Calculated properties

Crystal & Symmetry & Functional & Result \\
\hline
Ba4MnTaO8 & Cmmm & HSE06 hybrid DFT & theoretical minimum direct band gap 3.12 eV; theoretical electronic band gap E_g with SOC included 2.67 eV \\
Y2HfAs3 & P-3m1 & r2SCAN meta-GGA & DOS(E_F) (with SOC) 0.25 per eV per atom \\